PBEsol on r2SCAN geometries predicts that one impact of a neutral 35 eV Ar atom on initially clean buckled-dimer Si(100)-p(2×2) with 10.2 Cl atoms added per nm² (incident along the normal, on a line that passes 1.55 Å from Cl 0.7 Å below the top and 1.81 Å from Cl 1.9 Å below the top, slab at 0 K, at the moment of the greatest force on the projectile) (remark: not checked against measurements; one trajectory, not a mean) has a potential energy (relative to the slab at rest and the projectile far away) of 8.14 eV.